First-principles data

At the CCSD(T)//ωB97X-D3(BJ) level, ScI(OH)⁺ formation from gas-phase ScI$_{2}$(OH) (e⁻ + ScI$_{2}$(OH) → ScI(OH)⁺ + I + 2e⁻) (remark: not checked against measurements) shows a thermochemical reaction threshold ΔE(0 K) of 10.32 eV.

At the r2SCAN-D4//ωB97X-D3(BJ) level, the gas-phase dissociative electron attachment e⁻ + GeMe2Cl → GeMeCl⁻ + CH3 (remark: not checked against measurements) shows a thermochemical reaction threshold ΔE(0 K) of 0.57 eV.

At the ωB97M-V//ωB97X-D3(BJ) level, the gas-phase dissociative electron attachment e⁻ + Mg(NMe2)(OH) → Mg(OH) + NMe2⁻ (remark: not checked against measurements) shows a thermochemical reaction threshold ΔE(0 K) of 2.43 eV.

According to CCSD(T)//ωB97X-D3(BJ), H⁻ formation from gaseous HfH$_{3}$Cl by electron-induced ion-pair dissociation, leaving HfH$_{2}$Cl⁺ (remark: not checked against measurements) has a thermochemical reaction threshold ΔE(0 K) of 10.04 eV.

At the B2GP-PLYP-D3(BJ)//ωB97X-D3(BJ) level, the gas-phase dissociative electron attachment e⁻ + CoF(OH) → CoF + OH⁻ (remark: not checked against measurements; an electronic state is unsure; a ground state's spin is unsure) shows a thermochemical reaction threshold ΔE(0 K) of 2.67 eV.

At the r2SCAN-D4//ωB97X-D3(BJ) level, the gas-phase dissociative ionization e⁻ + BH3(OMe2) → BH2(OMe2)⁺ + H + 2 e⁻ (remark: not checked against measurements) shows a thermochemical reaction threshold ΔE(0 K) of 9.34 eV.

According to B2GP-PLYP-D3(BJ)//ωB97X-D3(BJ), the gas-phase dissociative ionization e⁻ + ZnCl(NSi2H6) → ZnCl⁺ + NSi2H6 + 2 e⁻ (remark: not checked against measurements) has a thermochemical reaction threshold ΔE(0 K) of 12.88 eV.

At the PBE0-D3(BJ)//ωB97X-D3(BJ) level, the gas-phase ion-pair formation e⁻ + SnMe2Br → SnMeBr⁺ + CH3⁻ + e⁻ (remark: not checked against measurements) shows a thermochemical reaction threshold ΔE(0 K) of 9.79 eV.

According to ωB97M-V//ωB97X-D3(BJ), the gas-phase dissociative ionization e⁻ + Hf(NMe2)(OH)3 → Hf(OH)3 + NMe2⁺ + 2 e⁻ (remark: not checked against measurements; a ground state's spin is unsure; the ion is taken intact, though it has a lower isomer) has a thermochemical reaction threshold ΔE(0 K) of 12.79 eV.

At the PBE0-D3(BJ)//ωB97X-D3(BJ) level, the gas-phase dissociative electron attachment e⁻ + AlCl2(dmae) → AlCl2⁻ + dmae (dmae: 2-dimethylaminoethoxo) (remark: not checked against measurements) shows a thermochemical reaction threshold ΔE(0 K) of 3.57 eV.

According to r2SCAN-D4//ωB97X-D3(BJ), the gas-phase dissociative electron attachment e⁻ + CHCl2Br → CCl2Br⁻ + H (remark: not checked against measurements) has a thermochemical reaction threshold ΔE(0 K) of 1.66 eV.

According to ωB97M-V//ωB97X-D3(BJ), the dissociative (e,2e) reaction of gas-phase PH$_{2}$(SiH$_{3}$) leading to atomic H and rearranged PH(SiH$_{3}$)⁺ (remark: not checked against measurements) has a thermochemical reaction threshold ΔE(0 K) of 11.11 eV.

At the PBE0-D3(BJ)//ωB97X-D3(BJ) level, the reaction TiCl(NH$_{3}$)(g) + e⁻ → TiCl(g) + NH$_{3}$⁺(g) + 2e⁻ (remark: not checked against measurements; a ground state's spin is unsure) shows a thermochemical reaction threshold ΔE(0 K) of 11.13 eV.

At the B2GP-PLYP-D3(BJ)//ωB97X-D3(BJ) level, F⁻ formation from gaseous HCOF by electron-induced ion-pair dissociation, leaving HCO⁺ (remark: not checked against measurements) shows a thermochemical reaction threshold ΔE(0 K) of 9.88 eV.

At the B2GP-PLYP-D3(BJ)//ωB97X-D3(BJ) level, the gas-phase dissociative electron attachment e⁻ + Ga(NMe2) → Ga⁻ + NMe2 (remark: not checked against measurements; an atom's spin-orbit lowering may be too small) shows a thermochemical reaction threshold ΔE(0 K) of 3.03 eV.

According to CCSD(T)//ωB97X-D3(BJ), the gas-phase dissociative ionization e⁻ + SeCl4 → SeCl3 + Cl⁺ + 2 e⁻ (remark: not checked against measurements) has a thermochemical reaction threshold ΔE(0 K) of 14.77 eV.